Computed values

r²SCAN run on chalcopyrite AgGaSe2, Nb substitutional on Ga (NbGa), on 1 of 8 sublattice sites finished: substitutional energy = 0.9 eV